1. InGa3P3Sb (space group Pmm2), neutral Sb-on-In antisite, 32-atom cell: B1WC calculated widest gap in the density of states around EF 0.872 eV, calculated energy of the lowest unoccupied state relative to the highest occupied state 0.872 eV
2. sodium tantalum nitride NaTaN2 (space group I-42d), neutral native tantalum interstitial, 32-atom cell: GGA-PBEsol (remark: doubtful: the moment doesn't fit the electron count, so bands are partly filled on this k-mesh) calculated widest gap in the density of states around EF 1.211 eV, calculated energy of the lowest unoccupied state relative to the highest occupied state 0.000 eV
3. scheelite-type BaWO4 (space group I4_1/a): DFT-LDA calculated widest gap in the density of states around EF 4.652 eV, calculated energy of the lowest unoccupied state relative to the highest occupied state 4.652 eV
4. MgIn2O4 (space group Imma), Cu substituting for Mg, 1 in 4: DD-r²SCANH (remark: doubtful: the result may owe much to the strain of another method's geometry) calculated widest gap in the density of states around EF 2.834 eV, calculated energy of the lowest unoccupied state relative to the highest occupied state 2.834 eV
5. SnGeSe2 (space group P3m1): PBE0 calculated widest gap in the density of states around EF 1.027 eV, calculated energy of the lowest unoccupied state relative to the highest occupied state 1.027 eV
6. Ti3SiO8 (space group Pm), neutral oxygen vacancy (site 4 of 8), 24-atom cell: GGA-PBEsol calculated widest gap in the density of states around EF 3.506 eV, calculated energy of the lowest unoccupied state relative to the highest occupied state 0.000 eV
7. InGa7Te2Se6 (space group P3m1), neutral In interstitial, 48-atom cell: SCAN+rVV10 calculated widest gap in the density of states around EF 0.227 eV, calculated energy of the lowest unoccupied state relative to the highest occupied state 0.000 eV
8. Cd3SbBr3 (space group Pm): HSEsol calculated widest gap in the density of states around EF 1.308 eV, calculated energy of the lowest unoccupied state relative to the highest occupied state 1.308 eV